monoclinic potassium tetraiodoaurate(III) (P21/c, #14), (001) face, thickness t = 20.3 Å; PBEsol; electron affinity: 4.96 eV
hexagonal Nb2Co3Sn (P63/mmc, #194); r²SCAN; lattice constant a: 4.995 Å; lattice constant c: 7.829 Å; density: 9.450 g/cm³; mean distance to the nearest neighbour: 2.512 Å; shortest distance between two atoms: 2.316 Å
VIr2Al8 (Immm); MACE-MPA-0 (machine-learned potential); lowest optical phonon at the zone centre (negative if imaginary): 101.4 cm⁻¹
wolframite-type nickel(II) molybdate, Ca substitutional on Mo (Ca_{Mo}), x_Ca = 12.5%; LDA (remark: not the ground state); calculated gap between filled and empty levels: 0.000 eV
rhombohedral CrRh4Ga3 (R-3m, #166), neutral Ga-on-Rh antisite defect (Ga_{Rh}) (8-fold site), supercell of 32 atoms; PBEsol+DMFT; largest lasting moment of a d shell in the paramagnet: 3.828 μB; largest instantaneous moment of a d shell: 3.997 μB
monoclinic AgHS (C2/m, #12); DD-r²SCANH; calculated widest gap near the Fermi level: 1.990 eV; calculated gap between filled and empty levels: 1.990 eV
tetragonal CdHgS2(100) surface (P-4m2, #115), thickness t = 18.6 Å; LDA (remark: doubtful: it includes the strain energy of another functional's geometry); surface energy: 0.44 J/m²
trigonal Sr2Ni3 (P-3m1, #164); TM; density of states within about 0.2 eV of the Fermi level: 0.871 states/eV per atom
post-perovskite calcium iridate; rSCAN; density of states within about 0.4 eV of the Fermi level: 0.523 states/eV per atom
orthorhombic Y2HfO5(001) surface (Cmcm, #63), thickness t = 10.8 Å; r²SCAN; electron affinity: 1.04 eV
Sn2BO3Br (P321); LAK; volume: 20.4 Å³ per atom
monoclinic HfTi4C2N3 (C2/m, #12), neutral N-on-C antisite defect (N_{C}), 30-atom cell, chemical potentials of the pure elements; optPBE-vdW (remark: doubtful: it includes the strain energy of another functional's geometry); defect formation energy: -1.66 eV
Al5N2PSb2 (Imm2); OFR2 (remark: doubtful: it includes the strain energy of another functional's geometry); energy of formation: -0.48 eV per atom
trigonal Rb2PuCl6 (P-3m1, #164); HLE16; net moment: 0.44 μB per atom
Y6Cu18ZnGa11 (R32); LDA; density of states within about 0.4 eV of the Fermi level: 0.486 states/eV per atom
tetragonal Sr3Mg2(101) surface (P4/mmm, #123), thickness t = 12.3 Å; HISS (remark: doubtful: it includes the strain energy of another functional's geometry); surface energy: 0.49 J/m²
monoclinic Zn2Si3O8 (C2/m, #12), Ga substitutional on Zn (Ga_{Zn}), 1 of 6 replaced; r²SCAN; substitution energy: 1.85 eV
tetragonal Ti2Pt (I4/mmm, #139); r²SCAN+rVV10; density of states within about 0.4 eV of the Fermi level: 0.635 states/eV per atom
tetragonal CoNi4Cu(101) surface (P4/mmm, #123), thickness t = 4.8 Å; HSE06 (remark: doubtful: it includes the strain energy of another functional's geometry); surface energy: 1.52 J/m²
Sr4Cu2Al3 (C2/m); PET-OMat-S (machine-learned potential); energy of formation: -0.14 eV per atom
NaBa2Ta3O9 (P-3m1), N substituting for O (4-fold site), 1 in 18; HSE06; density of states within about 0.4 eV of the Fermi level: 0.158 states/eV per atom
rhombohedral Ga2Al3N4P (R3m, #160), neutral vacant N site (Va_{N}) (site 2 of 4), supercell of 30 atoms; r²SCAN; density of states within about 0.4 eV of the Fermi level: 0.130 states/eV per atom
rhombohedral SnGe4Se4Te(11-20) surface (R3m, #160), thickness t = 8.0 Å; r²SCAN; surface energy: 0.24 J/m²
orthorhombic molybdenum triselenide (Cmcm, #63); LDA; calculated band gap: 0.00 eV